{"compound": "Co7Ni", "space_group": "R-3m, #166", "method": "r²SCAN", "calculated band gap [eV]": 0.00}
{"compound": "BLi4N5", "space_group": "P4/mmm, #123", "method": "r2SCAN+rVV10", "calculated band gap [eV]": 3.42}
{"compound": "OsTe2", "space_group": "Pa-3", "system": "no spin", "method": "r²SCAN", "calculated band gap [eV]": 0.00}
{"compound": "F5Fr2HgRb", "space_group": "Pmc2_1, #26", "method": "HSE", "calculated band gap [eV]": 3.61}
{"compound": "Cl2Zn", "space_group": "Fd-3m, #227", "method": "HSE", "calculated band gap [eV]": 5.70}
{"compound": "Li10Mn2O7", "space_group": "C2, #5", "method": "GGA-PBE", "calculated band gap [eV]": 1.97}
{"compound": "RbLi2ScF6", "space_group": "R3m", "method": "HSE", "calculated band gap [eV]": 9.01}
{"compound": "Fe2Cr3O8", "space_group": "C2/m", "method": "HSE", "calculated band gap [eV]": 1.86}
{"compound": "Ba3SiO4Te", "space_group": "P3m1", "method": "GGA-PBE", "calculated band gap [eV]": 3.13}
{"compound": "Co2CrLiO4", "space_group": "C2/m, #12", "method": "r2SCAN+U", "calculated band gap [eV]": 2.42}
{"compound": "KCrCl2", "space_group": "C2/m", "method": "HSE", "calculated band gap [eV]": 3.08}
{"compound": "Mg5BeSb2N2", "space_group": "P4/mmm", "method": "HSE", "calculated band gap [eV]": 0.67}